rhombohedral BiSbS3 (space group R3m) | PBE+D3(BJ) | lowest optical phonon at the zone centre (negative if imaginary) 49.49 cm⁻¹
wolframite-type ScTaO4 (space group P2/c), -1.5% biaxial strain parallel to (001) | PET-MAD-S 1.6+D3(BJ) (machine-learned potential) | lowest optical phonon at the zone centre (negative if imaginary) 113.8 cm⁻¹